HSE06 predicts that a single Ge vacancy in the near-interface region of Al₂O₃ on (001)-oriented Ge (upper Ge(001)/Al₂O₃ interface 1, 4.7 Å into the Ge, site with 4 Ge bonding partners, EF at the VBM of Ge, against Ge) (remark: one site in one model; not converged with the cell's size; not checked against measurements) has an E_form(q = +1) of 3.24 eV, an E_form(q = 0) of 2.89 eV, an E_form(q = -1) of 2.94 eV, an E_form(q = -2) of 2.83 eV and an E_form(q = -3) of 3.38 eV.
HSE06 on r2SCAN geometries predicts that an O atom (bonded to 4 Zn; 3.39 Å from the defect) at interstitial H (charge -1; as H on metal; nearest metals Zn at 1.7 Å, Zn at 1.7 Å, Zn at 2.2 Å, Zn at 2.8 Å and Zn at 3.4 Å) in a-GaZnO (Ga:Zn = 1:5) (remark: such values missed their lab check; a learned potential made the glass; usually not the lowest form at this charge) has a C_Q (e²qQ/h) of ¹⁷O of -1.35 MHz.
r2SCAN+rVV10 gives the reaction SiH2(NEt2)2 → SiH2(NEt2)* + NEt2* (dissociative adsorption) on bare α-quartz SiO2(0001), closed by siloxane bridges (1.44 nm² cell) (remark: another bond may react more easily; may be largely strain) a length of the newly formed Si–O bond in the product of 1.66 Å and a length of the newly formed N–Si bond in the product of 1.72 Å.
RPBE on r2SCAN geometries predicts that vacancy-assisted palladium migration in N1 Nb2 in #162 (occupying the Nb lattice site, associated with a missing Nb atom) (remark: the same calculation in r2SCAN missed its lab check) has an Ea for diffusion at constant cv of 2.73 eV.
r2SCAN+rVV10 predicts that a restructured, hydroxylated tetragonal-phase SrTiO₃(001) slab, SrO-terminated, with OH bridging pairs of Sr and lattice OH, 0.8 OH per square nanometre swapped for Br (1.21 nm^2 surface supercell) (remark: from a provisional projection) has an initial-state average ICOHP of the back bonds to O left unbroken, for surface Sr that gains 1 added Br neighbours of -0.72 eV and an average Sr-O back-bond ICOHP after surface modification (unbroken bonds, surface Sr with 1 added Br) of -0.74 eV.
rev-vdW-DF2 predicts that an ordered monolayer of the carboxylic acid C7HF5O2 (R-COOH → RCOO* + H*, R = pentafluorophenyl, H* on a surface anion) on bare monoclinic HfO2(001) (remark: not checked against measurements; the surface may rebuild to a lower form; a small difference, which magnifies errors; at one density or more, includes a rearrangement of the surface; at one density or more, the reference surface relaxed to a lower form) has a reaction energy per additional molecule as coverage goes from 1.90 to 2.53 nm⁻² (negative if favourable) of -3.2 eV.
ωB97M-V//r2SCAN+rVV10 predicts that the reaction GaBr2* + F* + SiBr4(g) → GaBr3* + SiFBr3(g) at a top Ga atom (originally bonded to 5 F) on GaF₃(011̄2) at its fivefold site (2.01 nm^2 surface supercell) (remark: not checked against measurements; a state may be metastable) has a reaction energy ΔE for taking up the ligand of 0.25 eV.
rev-vdW-DF2 on r2SCAN+rVV10 geometries gives one N2 molecule in amorphous-phase Sc₂O₃ (deepest energy well in a single cell, centered 1.81 Å from the closest atom of the undisturbed matrix, with a closest contact of 2.25 Å between N and Sc) (remark: not checked against measurements; a learned potential made the glass; bonds of the glass change; for the intact gas, which may also react with the glass) a solution energy (relative to the free gas, negative if bound) of 2.18 eV.
r2SCAN on HSE06 geometries gives Li on Al's site next to Ti on Al's site in wurtzite AlN in P63mc (charge +1, spin 1, about C1 symmetry, nucleus: Ti with 4 N at 1.84 to 1.94 Å, part of the defect, 5.0 Å from the atom with the most spin) (remark: not checked against measurements; the ground state is unsure; the sign means little, as η is near 1) a CQ(⁴⁷Ti) of 20.3 MHz.
LC-ωPBE-D3(BJ)/SMD//B3LYP-D4 gives the aqueous In(OH)₂(H₂O)-PH₂ + OH⁻ reaction (In–P cleavage, InP cluster model) (no additional explicit waters, 1 M etchant, hydrolysis path) (remark: this method missed its lab check; the metal has fewer neighbors than in many solids, so may react far more easily than its film; the metal may hold too few waters; with so few waters the barrier may be far off; ωB97M-V's barriers on metals are below measured ones) a Gibbs free energy barrier at 25 °C (largest rise from the reactants or any preceding minimum) of 105.7 kJ mol⁻¹ and a log10 of the per-bond transition state theory rate in s⁻¹ at 25 °C in 1 M etchant of -5.7.
r2SCAN+rVV10 on r2SCAN geometries predicts that an extra Ge atom in amorphous Si2N2O (charge 0, mean over cells) (remark: not checked against measurements; a learned potential made the glass; a lower path may be missing; the guest binds to a flaw of the glass in some cells) has an overall barrier to travel 10 Å from the most stable position of 3.49 eV.
ωB97M-V//ωB97X-D3(BJ) predicts that gaseous Ru(allyl) (name: (allyl)ruthenium) (remark: a ground state's spin is unsure; spin-contaminated; lacks the spin-orbit correction) has a Ru-centred 5s character of the orbital holding the additional electron in the structurally relaxed anion of 72 %, a Ru-centred 4d character of the orbital holding the additional electron in the structurally relaxed anion of 5 %, an added-electron orbital character not attributable to occupied free-atom shells (geometry-optimized anion) of 19 % and a r_rms of the extra electron's orbital in the relaxed anion of 2.9 Å.
G0W0@ωB97X-D3(BJ)//ωB97X-D3(BJ) gives gaseous Ag(N2) (name: (dinitrogen)silver) (remark: not checked against measurements) a binding energy of occupied level 1 counted down from the HOMO, degenerate levels counted once of 7.2 eV, a binding energy of occupied level 2 counted down from the HOMO, degenerate levels counted once of 12.1 eV, a binding energy of occupied level 3 counted down from the HOMO, degenerate levels counted once of 15.7 eV, a binding energy of occupied level 4 counted down from the HOMO, degenerate levels counted once of 16.9 eV, a binding energy of occupied level 5 counted down from the HOMO, degenerate levels counted once of 19.1 eV and a binding energy of occupied level 6 counted down from the HOMO, degenerate levels counted once of 34.8 eV.
rev-vdW-DF2//r2SCAN+rVV10 predicts that the ligand transfer Cl* + Ga(CH3)3 → CH3* + GaCl(CH3)2, which hands CH3 to a top Cu atom (originally bonded to 3 Cl) on (110) surface of CuCl (1.60 nm^2 surface supercell) (remark: r2SCAN+rVV10 missed its lab check on barriers; a higher saddle may lie on the way; a lower path may exist; other bonds change too; the product has a lower form; the whole slab distorted, so it may not be the real surface) has an overall energy barrier, desorption included (largest energy rise from any state to any later state) of 1.20 eV.
PBEsol on r2SCAN geometries predicts that solute V atoms in N3 Nb4 in #139 (chemical-potential range limited by precipitation of the pure elements or by vacancies forming spontaneously, without other compounds as competing phases) (remark: the same calculation in r2SCAN missed its lab check) has an activation energy for Nb-vacancy-mediated diffusion at equilibrium under Nb-rich conditions, referenced to the most stable site of 5.38 eV and a Q (V_Nb mechanism, equilibrium, N-rich, from the most stable site) of 3.35 eV.
r2SCAN+rVV10 on rev-vdW-DF2 geometries predicts that an ordered monolayer of the thiol C11H24S (R-SH → RS* + H*, R = undecyl, H* on a surface anion) on bare ZnO(101̄0) in the wurtzite structure (4.47 molecules/nm², 3 per cell) (remark: not checked against measurements) has an average reaction energy per adsorbate (uncoated surface and gas as reference, negative = favourable) of -2.73 eV.